Calculated properties

HSE06 predicts that the La$_\text{Hf}$–W$_\text{Hf}$ center in monoclinic HfO$_2$ (charge 0, spin 1/2, about C1 symmetry, nucleus: O with 1 W at 1.94 Å and 2 Hf at 2.16 to 2.17 Å, 1.94 Å from the atom with the most spin) has an isotropic hyperfine parameter a for ¹⁷O of 2.93 MHz, an A$_{dip}$(¹⁷O) (A∥ = A$_{iso}$ + 2A_dip) of -5.69 MHz, a nuclear quadrupole coupling constant of ¹⁷O of -2.87 MHz, an EFG asymmetry (V$_{xx}$ − V$_{yy}$)/V$_{zz}$ of 0.86, a Voronoi atomic spin population ρ of 0.033 electrons and an integrated p spin density inside the atomic PAW sphere of 0.006 electrons.
TASK on r2SCAN geometries gives cubic SrTiO$_3$ (Pm-3m) with Ta/(Ta+Ti) = 3.7% (6.2×10²⁰ cm⁻³) (periodic array of neutral dopants, at the undoped r2SCAN lattice, no spin-orbit coupling) (remark: not checked against measurements; forms that distort the whole host were lower) a Fermi level relative to the conduction band minimum of 0.105 eV.
rev-vdW-DF2 predicts that solid Ga(C9H15O2)3 (C9H15O2 has SMILES CCCCC(C(C)=O)=C(C)[O-]) (molecular crystal, space group P-1, 2 formula units per primitive cell, hypothetical packing copied from the Co analogue) has an average Ga–O bond length of 1.969 Å, a shortest O···H contact between neighbouring molecules of 2.33 Å, a closest intermolecular H···H contact of 2.14 Å and a closest intermolecular C···C contact of 3.33 Å.
r2SCAN + Kubo-Greenwood on PBEsol geometries predicts that Ta$_{48}$N$_{12}$O$_{40}$ (amorphous) (melt-quenched, atoms at rest) (remark: this method missed its lab check on glasses; the true value may be far higher, owing to localization; not fully relaxed; a learned potential made the glass) has an electrical resistivity in the T → 0 limit of 647 μΩ cm.
optB88-vdW//rev-vdW-DF2 gives N$_2$ on the Al-terminated (100) surface of NiAl (remark: the same calculation in rev-vdW-DF2 missed its lab check) an adsorption energy E$_{ads}$ (negative = bound) of -1.08 eV and an energy of formation from NH$_3$(g) and H$_2$(g) of 0.47 eV.
r2SCAN predicts that the Mg$_\text{Si}$–V$_\text{C}$ center in 4H-SiC (4H polytype, charge 0, Cs symmetry, atom: the defect's Mg, with 3 C as neighbours) has a largest eigenvalue of the on-site force-constant matrix (all other atoms held fixed) of 14.2 eV/Å², an on-site IFC (intermediate axis, other atoms fixed) of 12.6 eV/Å² and an on-site force constant along the softest direction (all other atoms fixed) of 6.31 eV/Å².
PBEsol predicts that the band of the antisymmetric deformation of CH3 bonded to C (mixed with the antisymmetric deformation of CH3 bonded to N; 12 modes per cell) at the reacting site after the step N-H* + Mo(NtBu)2(NMe2)2 → N-Mo(NtBu)2(NMe2)* + HNMe2 on β-Si$_3$N$_4$(0001) covered with NH$_2$ (6.0 nm⁻²) and NH (6.0 nm⁻²) (1.5 nm² cell) (remark: not checked against measurements; the product may have lower forms) has an I$_{IR}$ per cell (E ⊥ surface) of 9.2 km/mol.
CCSD(T) with measured sublimation enthalpies gives the reaction Pt(CH3)3Cp(g) + 8 HCOOH(g) → Pt(s) + 16 CO(g) + 15 H2(g) a Δ$_r$H(298 K) of 10.29 eV.
r2SCAN predicts that an O atom (of a hydroxyl; neighbours Zn at 2.01 Å (which has 4 O), Ga at 2.03 Å (5 O), Zn at 2.12 Å (4 O); H at 0.992 Å; 0.99 Å from the defect) at interstitial H (charge +1; as a hydroxyl; nearest metals Ga at 2.4 Å, Zn at 2.4 Å, Zn at 2.6 Å, In at 2.6 Å and In at 2.7 Å) in amorphous mixed oxide of indium, gallium and zinc in the atomic proportions 3:2:1 (remark: such values missed their lab check; a learned potential made the glass) has a NQCC C_Q for ¹⁷O of -4.52 MHz and an electric-field-gradient (EFG) asymmetry η of 0.78.
HSE06 predicts that Pd on Ga's site in wurtzite GaN (P63mc) (charge +1, spin 1, about C3v symmetry, nucleus: N with 4 Ga at 1.93 to 1.95 Å, 4.92 Å from the atom with the most spin, mean of 6 alike) has a principal component of A(¹⁴N) with the smallest absolute value of 0.94 MHz, a principal component of A(¹⁴N) with the second-largest magnitude of 0.95 MHz, an A(¹⁴N) principal value (largest in magnitude) of 2.75 MHz and a core spin-polarisation contribution to the ¹⁴N Fermi contact term of -0.55 MHz.
r2SCAN predicts that an O atom (bonded to 3 In and 1 Ga; 3.09 Å from the defect) at an O vacancy (charge +2; the missing O was bonded to 2 In and 1 Ga; nearest metals Ga at 2.6 Å, In at 2.6 Å, In at 2.8 Å, In at 3.2 Å and In at 3.4 Å) in amorphous In-Ga mixed oxide with a molar In-to-Ga ratio of 2:1 (remark: not checked against measurements; a learned potential made the glass; includes a lasting rearrangement of the glass; without the cell's charged background, about 0.2 eV higher per unit of positive charge; with the core hole its sign may differ) has an O 1s binding energy shift without final-state effects, relative to the O average in the defect-free film of 0.12 eV and a change in the atom's initial-state O 1s binding energy on introducing the defect of 0.11 eV.
rev-vdW-DF2 gives the reaction 5/2 W(s) + CH3CH2I(g) → 1/2 WI2(s) + 2 WC(s) + 5/2 H2(g) (remark: not checked against measurements) a reaction energy from total electronic energies of -0.76 eV, a reaction free energy ΔG(T = 200 °C, p$_i$ = 1 bar for each gas) of -1.79 eV, a reaction free energy ΔG(T = 300 °C, p$_i$ = 1 bar for each gas) of -1.91 eV and a reaction free energy ΔG(T = 400 °C, p$_i$ = 1 bar for each gas) of -2.02 eV.